DFT-HSE06 run on V_Ga–H complex near the a-Al2O3/a-InGa3Zn2O8 interface, 2.2 Å deep in a-InGa3Zn2O8, measured from interface 1 (remark: one site in one model; includes a wider rearrangement of the stack; not checked against measurements) finished: hydrogen binding energy with respect to interstitial H 5.5 Å into amorphous InGa3Zn2O8 (positive = bound), Fermi level in the middle of the amorphous InGa3Zn2O8 band gap = 0.24 eV